DFT results

According to r²SCAN-D4//ωB97X-D3(BJ), the gas-phase dissociative electron attachment e⁻ + AlCl2(NMe3) → AlCl2⁻ + NMe3 (remark: not checked against measurements) has a thermochemical onset at 0 K of -0.67 eV.
According to B2GP-PLYP-D3(BJ)//ωB97X-D3(BJ), the gas-phase dissociative ionization e⁻ + SnH3(OSiMe3) → SnH3 + OSiMe3⁺ (rearranged) + 2 e⁻ (remark: not checked against measurements) has a thermochemical onset at 0 K of 10.06 eV.
At the r²SCAN-D4//ωB97X-D3(BJ) level, the gas-phase ion-pair formation e⁻ + i-Si4H10 → SiH(SiH3)2⁻ + SiH3⁺ + e⁻ (remark: not checked against measurements) shows a thermochemical onset at 0 K of 9.20 eV.
According to ωB97M-V//ωB97X-D3(BJ), the gas-phase dissociative electron attachment e⁻ + ZnCl2(PH3) → ZnCl2⁻ + PH3 (remark: not checked against measurements) has a thermochemical onset at 0 K of -0.72 eV.
At the ωB97M-V//ωB97X-D3(BJ) level, gas-phase S⁺ formation via e⁻ + InS → In + S⁺ + 2e⁻ (remark: not checked against measurements) shows a thermochemical onset at 0 K of 13.39 eV.
At the PBE0-D3(BJ)//ωB97X-D3(BJ) level, the gas-phase dissociative electron attachment e⁻ + HfCl(NMe2)2 → HfCl(NMe2)⁻ + NMe2 (remark: not checked against measurements) shows a thermochemical onset at 0 K of 3.30 eV.
At the B2GP-PLYP-D3(BJ)//ωB97X-D3(BJ) level, the gas-phase ion-pair dissociation e⁻ + PFCl2 → PCl2⁺ + F⁻ + e⁻ (remark: not checked against measurements) shows a thermochemical onset at 0 K of 10.16 eV.
At the PBE0-D3(BJ)//ωB97X-D3(BJ) level, the gas-phase dissociative ionization e⁻ + SnH3(vinyl) → SnH3 + C2H3⁺ + 2 e⁻ (remark: not checked against measurements) shows a thermochemical onset at 0 K of 11.82 eV.
At the PBE0-D3(BJ)//ωB97X-D3(BJ) level, the gas-phase dissociative electron attachment e⁻ + LuMe2 → LuMe + CH3⁻ (remark: not checked against measurements) shows a thermochemical onset at 0 K of 2.27 eV.
According to PBE0-D3(BJ)//ωB97X-D3(BJ), the gas-phase dissociative ionization e⁻ + SnH(OMe)3 → SnH(OMe)2 + OCH3⁺ (rearranged) + 2 e⁻ (remark: not checked against measurements) has a thermochemical onset at 0 K of 10.39 eV.
According to PBE0-D3(BJ)//ωB97X-D3(BJ), the process GeCl3(NH2)(g) + e⁻ → GeCl2(NH2)(g) + Cl⁺(g) + 2e⁻ (remark: not checked against measurements) has a thermochemical onset at 0 K of 16.76 eV.
At the r²SCAN-D4//ωB97X-D3(BJ) level, the gas-phase dissociative ionization e⁻ + Nb(NtBu)Cl2 → NbCl2⁺ + NtBu + 2 e⁻ (remark: not checked against measurements) shows a thermochemical onset at 0 K of 13.29 eV.